First-principles data

formula & space group & system & method & result \\
\hline
OPbS & P4/nmm & fixed MoOS cell & PBE+D3(BJ) & density of states within about 0.2 eV of the Fermi energy 0.526 states/eV per atom \\
ScSe & Fm-3m & on the lattice of YSe & PW91 & density of states within about 0.2 eV of the Fermi energy 0.847 states/eV per atom; average electron speed at the Fermi level 5.022 10⁵ m/s \\